According to r2SCAN+D3(BJ)-ATM, LuGaF6 in R-3 (remark: without LO-TO splitting) has a highest optical phonon frequency at Γ of 629 cm⁻¹.

According to r2SCAN, intermetallic LuTi2Al3Ga in Fmm2 has a density of states within about 0.4 eV of the Fermi energy of 0.799 states/eV per atom, a frequency of the highest optical mode at Γ in the computed cell of 387.7 cm⁻¹ and a mixing enthalpy with respect to I4/mmm LuTi2Ga4 and I4/mmm LuTi2Al4 of -3.295 meV atom⁻¹.

According to PBEsol, the francium copper silver oxide Fr2CuAgO4 in Amm2 (uniaxial [100] strain of +3%) (remark: without LO-TO splitting) has a highest optical phonon frequency at Γ of 604 cm⁻¹.

At the PET-OMat-S+D3(BJ) (machine-learned potential) level, the scandium indium gallium nitride Sc6InGaN8 in R3m shows a min. optical phonon freq. at Γ (imag. as negative) of 65.53 cm⁻¹, a lattice thermal conductivity at 300 K, averaged over x, y and z of 9.433 W/m·K, a lattice thermal conductivity perpendicular to the c axis at 300 K of 11.21 W/m·K, a lattice thermal conductivity in the c direction at 300 K of 5.877 W/m·K and a mean κ_lat of the monoisotopic crystal at T = 300 K of 9.452 W/m·K.